Computed values

crystal  symmetry  system  theory  remark  ΔE_sub [eV]
δ-TiN  -  Sn_Ti, 1 in 16  PBE  doubtful: it includes the strain energy of another functional's geometry  7.2
TaHfSe4  P-6m2  As substituting for Se (next to 3 Hf), 1 in 16  PBE+D3(BJ)  -  2.1
GeSe2  Fdd2, No. 43  Ga_Ge (site 1 of 2), 1 in 12  PBEsol  -  0.2
ZrNi2  Fd-3m  Hf substituting for Zr, 1 in 8  PBE  -  -0.2
HfWCN  P3m1  F substituting for C, 1 in 9  PBE  -  -0.5
InAlN2  P3m1, No. 156  Sn_Al, 1 in 9  PBEsol  doubtful: it includes the strain energy of another functional's geometry  3.6
Sc3InN4  Cmmm, No. 65  Sn_In, 1 in 4  LDA  -  0.4
H4FeMnO4  P2/m, No. 10  Ga_Mn, 1 in 4  r2SCAN+rVV10  not the ground state; doubtful: it includes the strain energy of another functional's geometry  1.8
Ba5Al5Pb  P-6m2, No. 187  La_Ba (5-fold site), 1 in 15  PET-OMat-S (machine-learned potential)  -  -0.1
In4PN3  P-43m, No. 215  Te_P, 1 in 4  PBEsol  doubtful: it includes the strain energy of another functional's geometry  0.7
In4GaSb5  Cm, No. 8  Cd_In (site 3 of 4), 1 in 12  PBEsol  -  0.5
ScAlO3  R32, No. 155  F_O (next to 2 Al and 2 Sc), 1 in 24  r2SCAN  doubtful: it includes the strain energy of another functional's geometry  1.9
ilmenite-type LiAsO3  R-3  N substituting for O, 1 in 24  PBEsol  -  4.7
TiNbSi4  F222, No. 22  Zr_Ti, 1 in 6  SevenNet-l3i5 (machine-learned potential)  -  0.0
InPS4  I-4  Ge substituting for P, 1 in 5  PET-OMAD-S (machine-learned potential)  -  0.6
Mo3CP2  R32  O substituting for C, 1 in 4  r2SCAN  -  -1.3
vacancy-ordered double perovskite Cs2PdI6  -  Ir_Pd, 1 in 4  PBE  doubtful: it includes the strain energy of another functional's geometry  0.6
Au3AgIn  P3m1  Zn substituting for In, 1 in 6  PBEsol  doubtful: it includes the strain energy of another functional's geometry  0.6
Cd3S2Se  P3m1, No. 156  As_Se (site 1 of 2), 1 in 6  r2SCAN  -  2.2
PtHg2  P4/mmm  Co substituting for Pt, 1 in 8  r2SCAN  -  1.1
sapphire (Al2O3)  -  Ga_Al, 1 in 16  LDA  doubtful: it includes the strain energy of another functional's geometry  3.3
MgTa2O6  Pmn21  P substituting for O (site 4 of 4), 1 in 24  PBEsol  -  7.0
ZrSnSe4  P2/m, No. 10  Te_Se (next to 2 Sn and 1 Zr), 1 in 16  PBE+D3(BJ)  -  0.5
SnGe  P3m1, No. 156  Bi_Ge (next to 4 Ge), 1 in 12  SevenNet-l3i5 (machine-learned potential)  -  0.3
SnSi2Ge3  Pmn21  Al substituting for Si (site 1 of 2), 1 in 8  PBEsol  -  0.2
NbWSe4  Pmma, No. 51  As_Se (next to 1 Nb and 2 W), 1 in 16  PET-OMat-S (machine-learned potential)  doubtful: it includes the strain energy of another functional's geometry  1.6
BaSrIn2O5  Cc  Y substituting for Ba, 1 in 4  PET-MAD-S 1.6 (machine-learned potential)  -  -1.1
In2AsSb  P-4m2, No. 115  Te_As, 1 in 8  r2SCAN+rVV10  -  0.3
TaMoCo4  F-43m  Ru substituting for Co, 1 in 16  PBE  doubtful: it includes the strain energy of another functional's geometry  0.2
L10 PdAu  -  In_Pd, 1 in 16  r2SCAN  doubtful: it includes the strain energy of another functional's geometry  -1.3
In2GaAl3N6  P3m1, No. 156  S_N (site 4 of 6), 1 in 18  r2SCAN  doubtful  2.0
WMoSi4  P2, No. 3  Ge_Si (site 4 of 8), 1 in 24  rev-vdW-DF2  doubtful: it includes the strain energy of another functional's geometry  0.8